scandium monogermanide (ScGe) in Cmcm, no. 63, As at the Ge position, dopant: As, 25% by r²SCAN => density of states within about 0.4 eV of the Fermi level 0.396 states/eV per atom
ordered Sc3AsSe0.5S0.5 in Pm, no. 6 by SG4 => density of states within about 0.4 eV of the Fermi level 0.720 states/eV per atom, energy of mixing from Sc3AsSe and Sc3AsS in the P21/m structure 4.693 meV/atom
Ga8GePt6 in R-3, no. 148 by HSE => density of states within about 0.4 eV of the Fermi level 0.177 states/eV per atom
americium antimonide (AmSb) in R-3m, no. 166, Pb at the Sb position, sublattice concentration 1/14 by GGA-PBEsol (remark: doubtful) => density of states within about 0.4 eV of the Fermi level 2.263 states/eV per atom
PdYZn4 in F-43m, no. 216, Hf at the Y position, sublattice concentration 1/4 by r2SCAN+SOC (remark: doubtful: the cells may differ in a second way, such as a distortion that only some of them made, so their differences needn't come from the stated change) => density of states within about 0.4 eV of the Fermi level 0.535 states/eV per atom
AlMg2Pd5 in Pbam, no. 55, Pb at the Mg position, sublattice concentration 1/8 by HSE => density of states within about 0.4 eV of the Fermi level 0.190 states/eV per atom
CrPt6In in P4/mmm by TM => density of states within about 0.4 eV of the Fermi level 0.865 states/eV per atom, spin polarisation near the Fermi level 39.19 %, largest spin moment on one atom 2.554 μB
HfMoSi8W2 in Fmmm, no. 69 by GGA-PBEsol => density of states within about 0.4 eV of the Fermi level 0.291 states/eV per atom